First-principles data

compound, symmetry, case, method, remark, formation energy E_f [eV]
NbGe2, No. 153, "V_{Ge}^0 center, 27-atom simulation cell, Nb-rich chemical potentials", MS2, doubtful: it includes the strain energy of another functional's geometry, 1.4
ordered Na0.5Li0.5C, No. 5, "H_{i}^0 center, vs. pure elements, 24 atoms/cell", RPBE, doubtful: it includes the strain energy of another functional's geometry, 2.1
ordered Ge0.8Si0.2, No. 74, "Si_{Ge}^0 center (site 4 of 4), 30-atom simulation cell, Si-rich chemical potentials", SCAN, doubtful: it includes the strain energy of another functional's geometry, 0.0
Hf3TiC4, C2/m, "neutral Hf vacancy (site 2 of 2), 32-atom cell, from the pure elements", PBEsol, -, 9.3
HfO2, No. 29, "V_{O}^0 center (3-fold site), 24-atom simulation cell, Hf-rich chemical potentials", LDA, doubtful: it includes the strain energy of another functional's geometry, 1.3
KSrNbPO6, No. 216, "H_{i}^0 center, vs. pure elements, 40 atoms/cell", r2SCAN, -, 1.8
RuAl, No. 166, "V_{Al}^0 center, biaxially strained by -1.5% in the (111) plane, supercell of 32 atoms, ruthenium-rich", PBE, doubtful: it includes the strain energy of another functional's geometry, 2.7
TiNi5, F-43m, "neutral Ti vacancy, 24-atom cell, Ni-rich", r2SCAN, -, 3.9
Ge3Si3N8, Imm2, "neutral Si vacancy (6-fold site), 28-atom cell, from the pure elements", LDA, "doubtful: the cell, or its vacuum, may be too small for this result", 9.2
ZrTiInN, No. 187, "V_{In}^0 center (next to 6 In and 6 Ti), vs. pure elements, 32 atoms/cell", r2SCAN+D3(BJ), -, 2.6
ordered Mg0.5Zn0.5O, No. 31, "Zn_{Mg}^0 center, in-plane biaxial strain of +2%, (001) orientation (parent hexagonal {0001}), 32-atom simulation cell, elemental phases as reference", PBEsol, -, 2.5
wurtzite AlAs, No. 186, "V_{As}^0 center, 36-atom simulation cell, As-rich chemical potentials", PBEsol, -, 3.7
Cd3Zn3S5Se, No. 156, "V_{Cd}^0 center (site 1 of 3), vs. pure elements, 36 atoms/cell", MACE-MPA-0 (machine-learned potential), -, 3.0
CoNi3Si8, No. 47, "Co_{Si}^0 center (next to 2 Co, 2 Ni and 6 Si), vs. pure elements, 24 atoms/cell", SCAN, doubtful: it includes the strain energy of another functional's geometry, 0.8
1T-PtSe2, -, "Se_{i}^0 center, biaxially strained by +1.6% in the (0001) plane, supercell of 27 atoms, platinum-rich", PBE+D3(BJ), doubtful, 3.4
Hf2TiS6, P-3m1, "neutral Hf-on-Ti antisite, 36-atom cell, from the pure elements", PBE+D3(BJ), -, -1.0
NbWSe3Te, No. 156, "Cu_{i}^0 center, vs. pure elements, 24 atoms/cell", r2SCAN, doubtful: it includes the strain energy of another functional's geometry, 0.5
Sc5AlN6, No. 10, "V_{N}^0 center (site 3 of 4), vs. pure elements, 24 atoms/cell", PBEsol, -, 3.5
VNiSi, F-43m, "neutral Ni-on-Si antisite, 24-atom cell, from the pure elements", PBE, -, 0.8
laitakarite (Bi4Se3), -, "V_{Se}^0 center (6-fold site), 28-atom simulation cell, Se-rich chemical potentials", PBE+D3(BJ), doubtful, 2.2
In2Al2Se3Te3, -, "neutral Te-on-Se antisite (next to 1 Al and 2 In) in a sheet, 20-atom cell, from the pure elements", PBE, -, 0.6
Pb2TiSnO6, No. 38, "V_{O}^0 center (site 5 of 5), vs. pure elements, 30 atoms/cell", WC, doubtful: it includes the strain energy of another functional's geometry, 2.5
ordered InAs0.75Sb0.25, No. 8, "H_{i}^0 center, vs. pure elements, 32 atoms/cell", r2SCAN, doubtful, 1.4
ordered In0.4Ga0.6Sb, No. 1, "V_{Ga}^0 center (site 2 of 3), vs. pure elements, 30 atoms/cell", PET-OMat-S (machine-learned potential), -, 1.9